Simulation summary

| Compound | Case | Theory | Remark | Result |
|---|---|---|---|---|
| TiBr$_4$ adsorbed on the hydroxylated α-Al$_2$O$_3$ (0001) surface (15.3 bridging OH nm⁻²) | molecular adsorption, coverage 0.73 nm⁻² | r2SCAN+rVV10 | - | Bader charge on the adsorbate (net, positive for electron loss) -0.16 e; adsorption-induced change in vacuum level, ΔE$_{vac}$ 1.88 eV |
| GaMe3 adsorbed on TiN(111), with a full layer of O in the places of the next N | molecular adsorption, coverage 1.08 nm⁻² | r2SCAN+rVV10 | an idealized termination; at best metastable, as a reacted form is lower in r2SCAN+rVV10 | Bader charge on the adsorbate (net, positive for electron loss) 0.03 e; adsorption-induced work function change 0.17 eV |
| TaH2(NH2)Cp2 adsorbed on N-terminated ε-TaN(10-11) | - | rev-vdW-DF2 | - | Bader charge on the adsorbate (net) -0.89 e; ΔΦ (after minus before adsorption) at one adsorbate per 1.96 nm² -0.76 eV; harmonic ν$_{max}$ of the adsorbate 3422 cm⁻¹ |
| carbon adatom on CH-precovered iridium (111) (7.8 × 10¹⁴ CH per cm²) | 1.03 nm² surface supercell | rev-vdW-DF2 | - | Bader charge on the adsorbate (net) -0.46 e; work function change upon adsorption, ΔΦ 0.00 eV; harmonic ν$_{max}$ of the adsorbate 622 cm⁻¹ |
| Hf(HI)(NH)I2 adsorbed on Hf/N-terminated HfN(100) | - | rev-vdW-DF2 | the program warned about an electronic state | Bader charge on the adsorbate (net) -1.01 e; ΔΦ (after minus before adsorption) at one adsorbate per 1.03 nm² 1.17 eV; harmonic ν$_{max}$ of the adsorbate 3426 cm⁻¹ |
| dicobalt hexacarbonyl tert-butylacetylene adsorbed on fluorinated monoclinic ZrO2(-111), with 18.0 F per nm² | coverage 0.75 per nm², intact | r2SCAN+rVV10 | the surface is metastable, as it has a lower form | Bader charge on the adsorbate (net, positive for electron loss) 0.06 e; adsorption-induced change in vacuum level, ΔE$_{vac}$ -0.31 eV |
| AlEt3 adsorbed on hydroxylated monoclinic HfO2(-111), with 2.3 terminal OH and 2.3 bridging OH per nm² | molecular adsorption, coverage 0.76 nm⁻² | r2SCAN+rVV10 | a bond of the surface opens | Bader charge on the adsorbate (net, positive for electron loss) 0.12 e; adsorption-induced change in vacuum level, ΔE$_{vac}$ 0.08 eV |
| SiI$_3$ on Co/Si-terminated CoSi(100) in the presence of preadsorbed oxygen (7.7 × 10¹⁴ atoms/cm²) | 1.17 nm² surface supercell | rev-vdW-DF2 | the surface itself rearranges; the layer rearranges into a lower form than its reference; the layer has a lower arrangement that the search missed | Bader charge on the adsorbate (net) 0.15 e; work function change upon adsorption, ΔΦ 0.00 eV; harmonic ν$_{max}$ of the adsorbate 427 cm⁻¹ |